Calculated properties

Q: What does r2SCAN meta-GGA give for hcp Ru (11-21)[1-100] symmetric tilt grain boundary containing O (one solute atom per 0.84 nm²) (remark: not checked against measurements; the host has moments that may be an artifact)?
A: The free surface segregation energy E<sub>seg</sub> (bulk Ru interstitial reference, most stable site on either fracture surface, exothermic negative) is -4.28 eV.